Simulation summary

r2SCAN+rVV10 gives PbBi2S4 (space group R-3m) (remark: without LO-TO splitting) a highest-frequency Γ mode without LO–TO splitting of 260 cm⁻¹.
PBEsol gives rhombohedral ordered Sc<sub>0.5</sub>Al<sub>0.5</sub>N (space group R-3m) (remark: without LO-TO splitting) a highest-frequency Γ mode without LO–TO splitting of 681 cm⁻¹.
PBEsol gives Cs2TlGaCl6 (space group Fm-3m) (remark: without LO-TO splitting) a highest-frequency Γ mode without LO–TO splitting of 282 cm⁻¹.
r2SCAN predicts that MgVO3 (space group Cmcm) (-3% uniaxial strain along [001]) (remark: without LO-TO splitting) has a highest-frequency Γ mode without LO–TO splitting of 993 cm⁻¹.